Calculated properties

SrMg2N2 [P-3m1, #164] by HSE06 → calculated band gap 2.95 eV
Zr6NiSb2 [P-62m] by r2SCAN → calculated band gap 0.00 eV
AgAl5Te8 [P-42m] by r²SCAN+rVV10 → bulk modulus 35 GPa
tiemannite (HgSe), wavelength: 633, thickness: 10 by PBEsol → reflectance at 633 nm 39 %, plasmonic quality −ε1/ε2 at 633 nm 0.00, lightness L* 67, redness a* 0.00, yellowness b* 8, chroma C* 8
Hf3ZrBN3 [Pm-3m, #221] by Ziman's formula (on r²SCAN's electron-phonon coupling, with PBEsol's spin-orbit correction) → rise of the phonon-limited resistivity with temperature at 300 K in r2SCAN, with any correction for spin-orbit coupling 0.434 % per K
α-Al2O3 [R-3c] by r2SCAN → electronic permittivity by r2SCAN 3.06; vs experimental value: electronic permittivity = 3.1 (single crystal, 300 K)
BiScTe3(0001) slab [R3m, #160] by r2SCAN → surface energy 0.07 J/m²
Y2Ge5(103) slab [Pmmn, #59] by r2SCAN → surface energy 0.92 J/m²